Formula; Case; Theory; Remark; IR band intensity per simulation cell (sum over both field directions parallel to the surface) [km/mol]
Si(110) covered with hydrogen except at the reacting site; band of the Si-H stretch of SiH bonded to three Si (2 modes per cell) at the reacting site after the step SiH2Cl* → SiH* + HCl(g) (at two bonded surface atoms (Si-SiH2Cl and Si-H)), 1.3 nm² cell; GGA-PBEsol; "not checked against measurements; the product may have lower forms; rough, from few k-points"; 100